At the r2SCAN+rVV10 level, a polar o-phase (Pca21) ZrO2 (001) film with 5 layers of metal ions and vacuum on both sides (bulk P ∥ c, clean slab, +/− faces set by P as cut) (remark: not checked against measurements; the film left that phase as it relaxed, and what it became depends on the search) shows an effective coordination number in cation layer 4 (counted from the polarization's positive face) of 5.7.